Q: What does r²SCAN give for iridium-193 Mössbauer spectra of IrCo5 (space group C2/m)?
A: The quadrupole splitting ΔE_Q of Ir is -0.52 mm/s, the iridium electric field gradient (V_zz) is -3.36 ×10²¹ V/m² and the electric field gradient asymmetry η at the iridium nucleus is 0.24.

Q: What does HSE06 give for Ag7BaF12 (space group Im-3)?
A: The maximum absolute site-projected moment within Ag spheres is 0.52 μ_B and the maximum absolute site-projected moment within F spheres is 0.12 μ_B.

Q: What does r2SCAN with spin–orbit coupling give for AlFe14V (space group Cmmm)?
A: The MAE/V is 0.30 MJ/m³, the MCA energy is 0.023 meV per magnetic atom, the anisotropy field B_a is 0.36 T, the dimensionless magnetic hardness (κ) is 0.30 and the BH_max limit is 487 kJ/m³.

Task: estimate the r2SCAN with spin–orbit coupling result for Ti4FeS8 (space group C2/m).
Answer: orbital magnetic moment of iron with spins along [−0.17 0 1] 0.074 μ_B and Fe orbital magnetic moment (spin quantization axis along b) 0.060 μ_B

Task: estimate the r²SCAN result for Au2IrSc (space group P4/mmm).
Answer: Ir quadrupolar coupling constant C_Q (absolute value) 235 MHz, max. NQR freq. (Ir) 118 MHz, gold electric field gradient (V_zz) 16.9 ×10²¹ V/m², electric field gradient asymmetry η at the gold nucleus 0.10, Au quadrupolar coupling constant C_Q (absolute value) 223 MHz and max. NQR freq. (Au) 112 MHz

Task: estimate the r²SCAN result for Ti3IrAl2C (space group Fd-3m).
Answer: iridium electric field gradient (V_zz) 15.1 ×10²¹ V/m² and electric field gradient asymmetry η at the iridium nucleus 0.00

Task: estimate the r2SCAN+rVV10 result for gold-197 Mössbauer spectra of AuLaTeS (space group Pbcm).
Answer: quadrupole splitting ΔE_Q of Au 3.42 mm/s, gold electric field gradient (V_zz) 31.8 ×10²¹ V/m² and electric field gradient asymmetry η at the gold nucleus 0.32

Q: What does r²SCAN give for Zn3Au2Pt (space group C2/c)?
A: The platinum electric field gradient (V_zz) is -11.7 ×10²¹ V/m², the electric field gradient asymmetry η at the platinum nucleus is 0.10, the gold electric field gradient (V_zz) is -15.1 ×10²¹ V/m², the electric field gradient asymmetry η at the gold nucleus is 0.26, the Au quadrupolar coupling constant C_Q (absolute value) is 200 MHz and the max. NQR freq. (Au) is 101 MHz.

Q: What does r²SCAN give for gold-197 Mössbauer spectra of Zn2Au2Mg2Sc (space group R-3m)?
A: The quadrupole splitting ΔE_Q of Au is 2.49 mm/s, the gold electric field gradient (V_zz) is 23.5 ×10²¹ V/m² and the electric field gradient asymmetry η at the gold nucleus is 0.00.

Task: estimate the r²SCAN result for TaSrO2N (space group Cc).
Answer: root-mean-square displacement of oxygen atoms along a at 298 K 0.091 Å, rms displacement of O along the b axis at 298 K 0.085 Å, u_rms,∥c(O, 298 K) 0.098 Å, root-mean-square displacement of nitrogen atoms along a at 298 K 0.086 Å, rms displacement of N along the b axis at 298 K 0.076 Å and u_rms,∥c(N, 298 K) 0.071 Å

Q: What does r2SCAN with HSE06 band edges give for Ag on Hf's site in HfO2 (space group Pca21)?
A: The ZPL energy for hole capture by the -3 charge state is 3.05 eV, the d_FC (hole capture, initial charge state -3) is 0.95 eV, the average vibrational quantum for hole capture by a center of charge -3 is 58 meV, the PL band maximum ħω_max for radiative capture of a VBM hole in charge state -3 is 2.10 eV and the PL FWHM (300 K, hole capture, initial charge -3) is 0.61 eV.

Q: What does r²SCAN give for InNb4GeC2 (space group P-6m2)?
A: The E above hull is 33 meV per atom.

Task: estimate the r²SCAN result for IrBa2O4 (space group P2_1/c).
Answer: iridium electric field gradient (V_zz) 42.0 ×10²¹ V/m², electric field gradient asymmetry η at the iridium nucleus 0.12, Ir quadrupolar coupling constant C_Q (absolute value) 829 MHz and max. NQR freq. (Ir) 415 MHz

Q: What does HSE06 give for F on O's site in Mg2Pt3O8 (space group C2/m) (site 4i at 0.4 0 0.63) (remark: further charges may be stable)?
A: The acceptor level (0/-) below E_c is 0.76 eV.

Q: What does r²SCAN give for the point defect V_{Si} (q = 0) in Ca2Ba3Si2N6 (space group C2/c) (Si-rich limit)?
A: The formation energy before geometry optimization is 10.70 eV and the ΔM_net is 2 μ_B.

Task: estimate the r2SCAN with spin–orbit coupling result for V2MnS4 (space group C2/m).
Answer: orbital magnetic moment of manganese with spins along [−0.06 0 1] 0.007 μ_B, orbital magnetic moment of vanadium with spins along [−0.06 0 1] -0.023 μ_B and Mn orbital magnetic moment (spin quantization axis along b) 0.007 μ_B

Task: estimate the r2SCAN with spin–orbit coupling result for MnTl3Cl5 (space group I4/mcm).
Answer: local orbital moment on Mn for spin quantisation along the c axis 0.005 μ_B and orbital magnetic moment of manganese with spins along the a axis 0.006 μ_B

Task: estimate the r2SCAN with HSE06 band edges result for the point defect H_{i} in double perovskite WMgBa2O6 (space group Fm-3m) (growth conditions giving the lowest defect formation energy) (remark: further charges may be stable).
Answer: defect formation energy at mid-gap 0.57 eV

Task: estimate the HSE06 result for interstitial C next to interstitial C in diamond cubic Si (space group Fd-3m).
Answer: E_bind for Fermi level at the valence band maximum (isolated defects minus complex) 2.62 eV, E_bind for Fermi level in the middle of the gap (isolated defects minus complex) 3.27 eV, E_bind for Fermi level at the conduction band minimum (isolated defects minus complex) 3.01 eV and E_bind for neutral defects (isolated defects minus complex) 3.27 eV

Q: What does r²SCAN give for iridium-193 Mössbauer spectra of Ir3Ti2Hf3 (space group P6_3/mcm)?
A: The quadrupole splitting ΔE_Q of Ir is 0.31 mm/s, the iridium electric field gradient (V_zz) is 2.01 ×10²¹ V/m² and the electric field gradient asymmetry η at the iridium nucleus is 0.13.

Q: What does r²SCAN give for the (111) facet of InBiO4 (space group P2/c) (O termination above O)?
A: The surface energy σ is 0.87 J/m².

Task: estimate the r2SCAN+rVV10 result for IrTa2S6 (space group C2/m).
Answer: iridium electric field gradient (V_zz) 38.4 ×10²¹ V/m², electric field gradient asymmetry η at the iridium nucleus 0.45, Ir quadrupolar coupling constant C_Q (absolute value) 758 MHz and max. NQR freq. (Ir) 392 MHz

Task: estimate the r2SCAN+rVV10 result for IrMgBr6 (space group C2/m).
Answer: iridium electric field gradient (V_zz) -26.3 ×10²¹ V/m² and electric field gradient asymmetry η at the iridium nucleus 0.24

Task: estimate the r2SCAN+U result for YVO3 (space group P21/c).
Answer: B_0 199 GPa

Task: estimate the r2SCAN with HSE06 band edges result for the point defect O_{i} in ZrSr6O8 (space group Fm-3m) (growth conditions giving the lowest defect formation energy).
Answer: formation energy at the VBM for charge state +1 0.47 eV

Q: What does r²SCAN give for CuPtRhMn (space group Pmmm)?
A: The platinum electric field gradient (V_zz) is 6.11 ×10²¹ V/m², the electric field gradient asymmetry η at the platinum nucleus is 0.69 and the electric field gradient asymmetry η at the copper nucleus is 0.08.

Task: estimate the r2SCAN+rVV10 result for the point defect V_{C} (q = 0) in anti-CdCl2-type Y2C (C-rich limit).
Answer: formation energy before geometry optimization 2.00 eV and ΔM_net -0.1 μ_B

Task: estimate the r2SCAN with spin–orbit coupling result for CaFeCuC (space group P4/nmm).
Answer: orbital magnetic moment of iron with spins along the a axis 0.033 μ_B

Q: What does r²SCAN give for InIr2Y3 (space group P4/mmm)?
A: The iridium electric field gradient (V_zz) is 5.97 ×10²¹ V/m², the electric field gradient asymmetry η at the iridium nucleus is 0.00, the Ir quadrupolar coupling constant C_Q (absolute value) is 118 MHz and the max. NQR freq. (Ir) is 58.9 MHz.

Q: What does r²SCAN give for the Tb/AlN(0001) metal-semiconductor junction?
A: The γ_int is 0.08 J/m².

Task: estimate the r2SCAN+rVV10 result for Pnma PdGe(111) on P-62m Pd2Ge(10-10).
Answer: work of separation W_sep 2.68 J/m², minimum distance across the interface d_min 2.38 Å and work function of PdGe minus that of Pd2Ge -0.25 eV

Q: What does r²SCAN give for ZnLa6Si2 (space group Immm)?
A: The elastic modulus c22 is 67.8 GPa.